formula; space group; theory; E_f [eV atom⁻¹]
TiPdCa₂O₆; P2₁/c; DFT-r2SCAN; -2.55
Zr₂NaN₃; P3̄m1; DFT-r2SCAN; -1.60
PtIr₃B; P3m1; DFT-r2SCAN; -0.02
LiBaBiTe; P4/nmm; r²SCAN+rVV10; -1.29